Simulation summary

At the DFT-r2SCAN level, tetragonal Ni7AlSb2As2 [I4/mmm, #139] shows a spectral width of the indefinite-permittivity range of 0.00 eV and a mean imaginary part of the interband dielectric function from 800 to 2500 nm of 50. According to DFT-r2SCAN, orthorhombic Sc12Ni5Ga [Immm, #71] has a ΔHf of -0.4 eV per atom. At the r²SCAN+rVV10 level, Ca3HgBr8 [R-3m] shows an in-plane (ab) hole effective mass of 2.3 m_e and an effective hole mass along the crystallographic c axis of 1.5 m_e. At the DFT-r2SCAN level, SrMgAu [P4/nmm] shows an optical absorption per unit volume of a small spherical particle in water between 400 and 700 nm of 34 μm²/μm³ and an optical absorption per unit volume of a small spherical particle in water between 700 and 1350 nm of 5.8 μm²/μm³. At the r²SCAN+rVV10 level, C18H12N4O4 [P-1] shows a mean Bader atomic volume of carbon of 8.7 Å3, a mean Bader atomic volume of hydrogen of 6.0 Å3, a mean Bader atomic volume of oxygen of 18.4 Å3 and a mean Bader atomic volume of nitrogen of 13.7 Å3. According to DFT-HSE06, monoclinic RbEuCr2O8 [C2/m, #12] has a calculated smallest valence-to-conduction band separation at the same k-point of 3.37 eV. At the DFT-r2SCAN level, Pd8Al2Sn [Immm] shows an Im ε_inter at ħω = 3 eV of 8.8 and an Im ε_inter at ħω = 5 eV of 5.0. At the DFT-r2SCAN level, monoclinic In2Ga3Sn [C2/c, #15] shows a reflectivity at 450 nm of 88 %, a reflectivity at 550 nm of 87 %, a reflectivity at 633 nm of 86 % and a reflectivity at 650 nm of 86 %. According to r²SCAN+rVV10, orthorhombic AuInTe2 [Pccm, #49] has an energy above hull (E_hull) of 24 meV per atom, a cohesive energy (E_coh) of 3.13 eV per atom, a density of 7.30 g cm⁻³ and an energy of formation including the spin-orbit interaction of -0.239 eV per atom. At the DFT-HSE06 level, Rb2LiDyCl6 [P21/c] (remark: 4f levels left out) shows a calculated bandgap of 6.5 eV. At the DFT-r2SCAN level, tetragonal La2Rh3AgAs4 [P-4m2, #115] shows an Im ε_inter at ħω = 0.5 eV of 50, an Im ε_inter at ħω = 0.75 eV of 31, an Im ε_inter at ħω = 1 eV of 27, an Im ε_inter at ħω = 1.25 eV of 24, an Im ε_inter at ħω = 1.5 eV of 18 and an Im ε_inter at ħω = 2 eV of 9.6. According to DFT-r2SCAN, tetragonal La2NiZn7 [P-4m2, #115] has a number of 3d electrons per zinc atom in filled states of 10 and a band center ε_3d − EF of occupied Zn states of -7.33 eV.